Calculated properties

r²SCAN gives Ag2AsCl5 (space group P-1) a density of 3.71 g/cm³ and a cohesive energy of 2.57 eV/atom. HSE predicts that orthorhombic PbTiGeO5 (space group Aem2, orthorhombic) has a computed band gap of 3.69 eV. HSE gives cubic HfOSe (space group P2_13, cubic) a computed band gap of 3.38 eV. r²SCAN gives orthorhombic ZnPdPt2O6 (space group Cmmm, orthorhombic) a density of 9.80 g/cm³, an energy above competing phases of -34 meV/atom and a cohesive energy of 4.26 eV/atom. r²SCAN gives orthorhombic CaCoRu2Si2 (space group Cmmm, orthorhombic) a magnetic moment of 0.00 μB/atom. r²SCAN gives TlRu2O4(PO4) (space group C2) a largest atomic moment of 1.12 μB and a magnetisation of 0.00 T. r²SCAN predicts that BaZn4 (space group I4/mmm) has a density of 6.07 g/cm³, a cohesive energy of 1.78 eV/atom and a states at Fermi level of 0.667 per eV per atom. r2SCAN+rVV10 predicts that Mg5As2Te2 (space group P-3m1) has a magnetic moment of 0.00 μB/atom.